Within DFT-PBE, a neutral Sn vacancy in ScLiSn (space group F-43m) (24-atom cell) is found to have a density of states within about 0.4 eV of the Fermi level of 0.411 states/eV per atom. FeMn (space group Pm-3m) was studied in DFT-PBEsol, where its density of states within about 0.4 eV of the Fermi level equals 1.292 states/eV per atom, its spin polarisation near the Fermi level equals 51.92 % and its largest spin moment on one atom equals 1.815 μB. Substitutional Cd on the Li site (Cd_Li) (10-fold site) in rhombohedral Li₂AuAlAs₂ (space group #160) (with 12.5% cadmium) was studied in DFT-PBEsol, where its density of states within about 0.4 eV of the Fermi level equals 0.166 states/eV per atom. Substitutional As on the Te site (As_Te) (site 1 of 2) in orthorhombic MoSeTe (space group #31) (with 25% arsenic) was studied in PBE+D3(BJ), where its density of states within about 0.4 eV of the Fermi level equals 0.346 states/eV per atom.